Calculated properties

gas-phase dissociative ionization e⁻ + SiF3(Me-amd) → SiF2(Me-amd)⁺ + F + 2 e⁻, Me-amd: N,N'-dimethylacetamidinato by PBE0-D3(BJ)//ωB97X-D3(BJ) (remark: not checked against measurements) → Eth (thermochemical, 0 K) 11.55 eV
wurtzite beryllium monoxide in P6_3mc, nearest-neighbor H_i–F_O pair, charge 0, atom: O with 4 Be at 1.63 to 1.67 Å, 2.7 Å from the defect by r2SCAN ΔSCF (remark: such values missed their lab check) → ΔBE(O 1s) vs. defect-free bulk 0.19 eV, O 1s BE shift due to initial-state effects, relative to the perfect lattice 0.24 eV, core-hole screening component of the oxygen 1s XPS chemical shift vs. the defect-free crystal -0.05 eV
amorphous In-Ga-Zn oxide (In:Ga:Zn = 3:1:1), O atom (bonded to 4 In at 2.02 to 2.54 Å), defect-free, quenched sample 3 by HSE06 on r2SCAN geometries (remark: such values missed their lab check; a learned potential made the glass) → ¹⁷O QCC (C_Q) 4.00 MHz
N vacancy near the interface of SiO2 deposited on the polar faces of GaN, 3.9 Å into the GaN from interface 1, the Ga face, (0001), of GaN against SiO2, total charge +2, reaction: H in the N vacancy → the vacancy + H on a nearby anion by r2SCAN + harmonic transition-state theory (remark: one path at one site in one model; only H's modes are counted; no tunnelling; not checked against measurements) → factor by which the forward reaction is faster with hydrogen than with deuterium at 125 °C 1.2, factor by which the forward reaction is faster with hydrogen than with deuterium at 400 °C 1.3, kH/kD for the reverse reaction at 125 °C 4.4, kH/kD for the reverse reaction at 400 °C 2.6
monoclinic hafnium dioxide, B_Hf, μ_tot(q = 0) = 1 μB, μ_tot(q = -1) = 0 μB by DD-r2SCAN + one-dimensional multiphonon theory with HSE06 coupling (remark: it has rearranged away from the named sites; the host also self-traps holes; from an extrapolated curve; near or past the s-wave limit, so it only shows fast capture; such values missed their lab check badly, and real capture can be far faster) → hole capture cross section by direct multiphonon emission at 300 K for the defect in charge state -1 2.5e-13 cm²
bulk GaAs (F-43m) in which 3.7% of the gallium sites are occupied by cadmium (impurity density 8.1×10²⁰ cm⁻³), neutral dopants on a regular lattice, r2SCAN cell of the dopant-free crystal, SOC off by LAK on r2SCAN geometries (remark: the same calculation in HSE06 missed its lab check) → computed bandgap shift upon doping, measured between the host-like band edges -0.118 eV
clean Ru(0001), inhibitor layer of CF3C2H4SH (bound by CF3C2H4SH → C3H4SF3* + ½ H2), 1.57 nm² supercell by r2SCAN+rVV10 (remark: this method missed its lab check on layers' densities and losses) → saturation coverage, until sites run out or further molecules gain over 2.0 eV less than the first 5.7 molecules per nm²
copper dialuminide (CuAl2) in I4/mcm, off-center S on the Al site by RPBE + defect scattering theory (remark: not checked against measurements) → Tr(Δρ0)/(3c) (c → 0) 10.3 μΩ cm per at.%
gaseous In(OAc)3⁺, doublet, rearranged, cation of: tris(acetato)indium by ωB97X-D3(BJ) → ZPVE 4.170 eV
the gas-phase ion-pair formation e⁻ + Ni(PF3)2 → Ni(PF3)⁺ + PF3⁻ + e⁻ by ωB97M-V//ωB97X-D3(BJ) (remark: not checked against measurements; the double hybrid and the other functionals disagree) → Eth (thermochemical, 0 K) 8.91 eV
non-crystalline In–Ga–Zn oxide with [In]:[Ga]:[Zn] = 1:3:2, Zn atom (bonded to 3 O; 3.74 Å from the defect) at interstitial H (charge +1; as a hydroxyl; nearest metals Ga at 2.4 Å, Zn at 2.6 Å, In at 2.6 Å, Ga at 2.7 Å and Zn at 2.9 Å) by LAK on r2SCAN geometries (remark: such values missed their lab check; a learned potential made the glass) → ⁶⁷Zn quadrupolar coupling constant C_Q 52.9 MHz
RhMg2 in I4/mmm by r2SCAN + Boltzmann transport with electron-phonon scattering (remark: this method missed its lab check on Hall coefficients for a constant mean free path) → normal Hall coefficient at 295 K (low field along a, negative for n-type conduction) 0.584 ×10⁻¹⁰ m³/C, normal Hall coefficient at 295 K in a weak magnetic field parallel to c (negative for n-type conduction) 2.39 ×10⁻¹⁰ m³/C, ordinary Hall effect (OHE) coefficient averaged over orientations at 295 K (weak field, negative for electrons) 1.19 ×10⁻¹⁰ m³/C, lattice-scattering-limited Hall mobility at 295 K based on averages over directions 20 cm²/(V s)
clean Rh(111), N atom (in C6H18N3Si; bonded to 2 C and Si, and to Rh of the surface; one of 2 alike) of reacted SiH(NMe2)3 (split into C6H18N3Si (on Rh) and H (on Rh)), adsorbate coverage of 1.01 per nm² by r2SCAN on r2SCAN+rVV10 geometries (remark: other products may be lower) → ground-state q_Bader(N) -1.40 e, Bader charge of N with the core hole (hole charge included) -1.28 e, change in adsorbate Bader electron population from the ground state to the core-hole state (overestimates electron transfer) 0.70
monoclinic P21/c HfO2 with 6.25% anion-site N doping and 3.12% of O sites vacant for charge compensation, fully relaxed Hf32O58N4 supercell by DFT-PBEsol → εr^S (static, mean) 18.2, lowest principal low-frequency permittivity at constant strain, electronic plus ionic 15.9, middle principal static relative permittivity at fixed strain 18.9, greatest principal value of the static relative permittivity tensor at zero strain change 19.7
gaseous WF2, name: tungsten difluoride by B2GP-PLYP-D3(BJ)//ωB97X-D3(BJ) (remark: a ground state's spin is unsure) → relative electronic energy of the quintet state (triplet = 0) 0.38 eV
Ge–Si bond oxidation in GeH(SiH3)F-SiH3 (SiGe model cluster) by aqueous HO2⁻, reactants plus 3 explicit H2O, etchant conc. 1 M, multistep oxidative route by ωB97M-V/C-PCM//B3LYP-D4 (remark: this method missed its lab check; the vibrations don't confirm a saddle) → Gibbs energy of the second transition state relative to the separated reactants (Si-O forms and Ge-O breaks, 25 °C) 11.4 kJ/mol
AlRe2 in I4/mmm, exactly stoichiometric by r2SCAN + transition-state theory with r2SCAN vibrations (remark: this method missed its lab check on diffusion in compounds; a lower path may exist) → Arrhenius activation energy of the c-axis mass-transport diffusion coefficient of Al (not the tracer coefficient) at 300 °C 7.50 eV, base-10 logarithm of the net-transport diffusion coefficient of aluminum along [001], as distinct from its tracer value, in cm²/s at 100 °C -99.1, base-10 logarithm of the net-transport diffusion coefficient of aluminum along [001], as distinct from its tracer value, in cm²/s at 300 °C -63.7, base-10 logarithm of the net-transport diffusion coefficient of aluminum along [001], as distinct from its tracer value, in cm²/s at 400 °C -53.9, frequency factor D0 for net transport of aluminum along c, as distinct from tracer diffusion 200 cm²/s, activation volume for net-transport (non-tracer) diffusion of Al along the c axis 0.89 atomic volumes
bare W(110), surface W atom (bonded to 2 H and 10 W, and to C and Hf of the adsorbate; 0.1 Å above the adsorbate-free surface's top heavy atom) beside reacted HfCp2Cl2 (split into C10H9ClHf (on W), H (on W) and Cl (on W)), coverage 0.88 per nm² by r2SCAN on r2SCAN+rVV10 geometries (remark: other products may be lower) → ground-state q_Bader(W) 0.14 e, Bader charge of W with the core hole (hole charge included) -0.43 e
the reaction Ni(EtCp)* → Ni(cyclo[C(CHCH3)CHCHCHCH])* + H* on Al/Ni-terminated NiAl(110) by optB88-vdW//rev-vdW-DF2 (remark: the same calculation in rev-vdW-DF2 missed its lab check) → intrinsic activation energy of the surface step, from the adsorbed reactant 1.06 eV
low-density amorphous InGaZnO4 (4.75 g/cm³), O atom (bonded to 1 Ga and 2 Zn; to 2 Ga and 2 Zn without the defect; 2.38 Å from the defect) at an O vacancy (charge +2; the missing O was bonded to 1 In, 1 Ga and 1 Zn; nearest metals In at 2.4 Å, Zn at 2.5 Å, Ga at 3.0 Å, Ga at 3.4 Å and Zn at 3.8 Å) by DFT-r2SCAN (remark: such values missed their lab check; a learned potential made the glass; includes a lasting rearrangement of the glass) → ¹⁷O QCC (C_Q) 4.66 MHz, asymmetry ηQ of the quadrupole coupling tensor 0.30
isolated neutral Sr–Ru atom pair, lowest state found, head-on (180° c.m. scattering), c.m. energies by scalar-relativistic ωB97M-V (remark: not checked against measurements) → apsis of the collision at 1 eV 1.879 Å, apsis of the collision at 3 eV 1.751 Å, apsis of the collision at 10 eV 1.573 Å, apsis of the collision at 30 eV 1.373 Å, apsis of the collision at 100 eV 1.128 Å, apsis of the collision at 300 eV 0.905 Å
amorphous In-Ga-Zn oxide (In:Ga:Zn = 1:2:1), O atom (neighbours Zn at 1.96 Å (which has 5 O), In at 2.06 Å (4 O), In at 2.10 Å (6 O); 3.04 Å from the defect) at an O vacancy holding one H (charge 0; as H on metal; the missing O was bonded to 2 In and 1 Ga; nearest metals Zn at 1.7 Å, Ga at 1.9 Å, In at 2.4 Å, In at 2.5 Å and In at 3.8 Å) by HSE06 on r2SCAN geometries (remark: not checked against measurements; a learned potential made the glass; it may ionize in a larger cell; this form is never the stable one in HSE06) → Fermi contact coupling A_iso of ¹⁷O -13.2 MHz, ¹⁷O hyperfine coupling Axx (smallest-magnitude principal value) -7.6 MHz, principal ¹⁷O hyperfine coupling constant of intermediate magnitude -7.7 MHz, ¹⁷O hyperfine principal value (largest in magnitude) -24.4 MHz
amorphous In-Ga-Zn oxide (In:Ga:Zn = 1:3:6), O atom (bonded to 1 In and 2 Zn; 2.22 Å from the defect) at interstitial H (charge +1; as a hydroxyl; nearest metals Zn at 2.5 Å, In at 2.5 Å, Zn at 2.8 Å, In at 2.8 Å and Zn at 2.8 Å) by DFT-r2SCAN (remark: such values missed their lab check; a learned potential made the glass; the sign means little, as η is near 1) → ¹⁷O QCC (C_Q) -3.69 MHz, asymmetry ηQ of the quadrupole coupling tensor 0.95
an isolated pair of neutral Ne and Si atoms, lowest electronic state found, spin-unrestricted by scalar-relativistic r2SCAN → 2M_S at R = 2.4 Å 2, 2M_S at R = 2.6 Å 2, 2M_S at R = 2.8 Å 2
MoOBr3(ads) → MoOBr2(ads) + Br(ads) on Mo(110) at a C precoverage of 8.9 nm⁻², surface cell area 1.12 nm² by r2SCAN+rVV10//rev-vdW-DF2 (remark: the same calculation in rev-vdW-DF2 missed its lab check on clean surfaces' barriers; the layer has a lower arrangement that the search missed; the surface itself rearranges; may include a further rebuilding of the surface; the clean surface was searched harder than the layer) → coverage-induced shift of the transition-state energy from its clean-surface value, both relative to the gas phase 0.25 eV
V_O near the a-Al2O3/a-InGaZnO4 interface, 0.2 Å into the amorphous InGaZnO4 from interface 1, total charge +1, reaction: H in the O vacancy → the vacancy + H on a nearby anion by DFT-r2SCAN (remark: one path at one site in one model; the products have a lower arrangement; only H's modes are counted; not checked against measurements) → forward-barrier shift from zero-point motion with hydrogen -0.060 eV, zero-point energy of the transition state minus that of the reactant state, with deuterium -0.042 eV, zero-point correction to the reverse barrier with hydrogen -0.180 eV, ΔZPE of the reverse barrier with deuterium -0.127 eV, change in reaction energy due to zero-point energy, for hydrogen 0.120 eV, ZPE correction to the reaction energy (D) 0.085 eV
the gas-phase ion-pair formation e⁻ + Mn(CO)3 → Mn(CO)2⁻ + CO⁺ + e⁻ by B2GP-PLYP-D3(BJ)//ωB97X-D3(BJ) (remark: not checked against measurements; spin-contaminated; a ground state's spin is unsure) → Eth (thermochemical, 0 K) 14.46 eV
TiN(111)/Hf0.5Zr0.5O2 (orthorhombic)/TiN(111) + 5.6 O/nm², O atom (bonded to 1 Hf at 2.04 Å and 3 Ti at 2.13 to 2.14 Å; 1.2 Å outside the electrode's outer plane that the polarization points towards) in a stack by LAK ΔSCF on r2SCAN geometries (remark: atoms' shifts narrowly missed their lab check; one small model of the interface; the oxide has a head-to-head domain wall; the shift's zero is unsure by a few tenths of an eV) → O 1s core-level shift relative to the mean binding energy in orthorhombic Hf0.5Zr0.5O2 3 to 5.5 Å from the metal -0.34 eV
orthorhombic Pca2_1 Hf0.5Zr0.5O2 with Y and Gd on 3.12% and 3.12% of the cation sites and compensating V_O on 1.56% of the O sites, σ = 0, single SQS configuration, Hf15Zr15YGdO63 by r2SCAN+rVV10 (remark: not checked against measurements) → isotropic aggregate bulk modulus, (KV + KR)/2 211 GPa, Hill shear modulus, GH 105 GPa
hydroxyl-terminated α-Al2O3(0001) (15.3 μ-OH/nm²), band of the bend of OH bonded to two Al (mixed with the bend of OH bonded to two Al and Hf; the 2nd highest in wavenumber of 4 such; 2 modes per cell) at the reacting site after the step O-H* + O-HfCl3* → (O)2HfCl2* + HCl (earlier: HfCl4 binds at O-H and loses Cl as HCl), cell area 1.4 nm² by r2SCAN+rVV10 (remark: such values missed their lab check in r2SCAN+rVV10; the product may have lower forms) → harmonic freq. (intensity-weighted avg.) 934 cm^-1, harmonic wavenumber after deuteration (H → D) 721 cm^-1
polar dissociation of an isolated CrOBr3 molecule to CrOBr2⁺ and Br⁻ by electron impact by r2SCAN-D4//ωB97X-D3(BJ) (remark: not checked against measurements) → Eth (thermochemical, 0 K) 8.51 eV
the gas-phase reaction RuO4 + SiH(OSiH3)3 → RuO2(OSi(OSiH3)3)(OH), second reactant: a molecular model of a hydride; surface modeled: silica by PBE0-D3(BJ)//ωB97X-D3(BJ) (remark: not checked against measurements) → H(TS) − H(separated reactants) at 298 K on the singlet (S = 0) surface 22.2 kJ/mol